Calculated properties

[DFT-LDA] Mo2SSe7W2 [P3m1, no. 156], under biaxial strain of +1.5% in the (0001) plane (remark: doubtful: the gap is so narrow that the bands may be inverted): effective mass of electrons = 0.65 m₀
[rev-vdW-DF2] C2H7N3O2 [P-1], at 2 GPa: effective mass of electrons = 3.14 m₀
[DFT-LDA] CdBH5 [C2/c]: effective mass of electrons = 0.55 m₀
[HSE06 hybrid DFT] Ag3Br3Cs2I2 [C2/m, no. 12]: effective mass of electrons = 0.31 m₀